CsGdCdSe3 (Cmcm, No. 63) by r2SCAN+rVV10 → single-axis rms displacement u_rms (Cs, 298 K) 0.157 Å, single-axis rms displacement u_rms (Gd, 298 K) 0.105 Å, single-axis rms displacement u_rms (Cd, 298 K) 0.121 Å, single-axis rms displacement u_rms (Se, 298 K) 0.110 Å
Ho3CuSiS7 (P63, No. 173), T = 600 K by r²SCAN → ω at 50% κ_ph accumulation 38 cm^-1, ω at 90% κ_ph accumulation 98 cm^-1
scandium zirconate (P1, No. 1) by r²SCAN → maximum polar LO phonon wavenumber 760 cm^-1
NH4NaPO3F·H2O (Pc, No. 7) by r2SCAN+rVV10 (remark: without LO-TO splitting) → top zone-centre optical mode 3595 cm^-1
rhombohedral aluminium carbide by r²SCAN → Al-projected mean phonon frequency 366 cm^-1, C-projected mean phonon frequency 623 cm^-1
vanadium(IV) oxide (Pbca, No. 61) by r2SCAN+U (remark: may be too low, without LO-TO splitting) → phonon cutoff frequency 856 cm^-1
CaBe2Ge2-type YIr2Si2 by r²SCAN (remark: without LO-TO splitting) → top zone-centre optical mode 463 cm^-1
melilite-type Sr2MgGe2O7 by r²SCAN → E_form -2.61 eV/atom
strontium lanthanum gallate (I4mm, No. 107), T = 300 K by r²SCAN → 50% quantile of the κ_L-weighted phonon frequency distribution for a 100 nm grain size 88 cm^-1, 90% quantile of the κ_L-weighted phonon frequency distribution for a 100 nm grain size 420 cm^-1
RbSc5Te8 (C2/m, No. 12), T = 600 K by r2SCAN+rVV10 → cubic anharmonic force as a percentage of the harmonic force at classical thermal displacements 29, % of heat-carrying phonon scattering from 4ph processes 26, percent of lattice heat conduction due to interband phonon tunneling 30
Hf2TiPd4As4 (Pm, No. 6) by r2SCAN with spin–orbit coupling (remark: The undoped crystal's own electrons and holes change the coefficient by 10 μV/K or more up to 10²⁰ per cm³ at 300 K, up to 10²¹ at 600 K and up to 10²¹ at 900 K, and the second set's often at heavier doping and lower temperature too. Those values hang on the overlap, and on giving electrons and holes the same relaxation time. r2SCAN can close a real gap. HSE06 gives these bands no gap) → intrinsic carrier conc. (T = 300 K) 1.2e+20 cm⁻³, intrinsic carrier conc. (T = 600 K) 2.2e+20 cm⁻³, intrinsic carrier conc. (T = 900 K) 3.9e+20 cm⁻³
CuMn2(PO4)2 (P-1, No. 2), T = 300 K by r2SCAN+U → κ_L ∥ a (within one 100 nm grain) 5.1 W m-1 K-1, lattice thermal conductivity κ_L of an individual 100 nm crystallite along the b axis 4.6 W m-1 K-1, intragranular κ_lat along the c axis (grain size 100 nm) 4.5 W m-1 K-1